DFT results

## initially bare Si(100), with buckled dimers (p(2×2)), after adsorbing 13.5 I per nm², removal of one surface atom as SiI2(g), 1.18 nm² cell
RPBE//r2SCAN+rVV10 results
remark: not checked against measurements; a rebuilt layer, which a real surface needn't reach; an upper bound; may include the layer's own relaxation
energy cost of removal at the easiest site found, with any ligands abstracted from the surface: -0.39 eV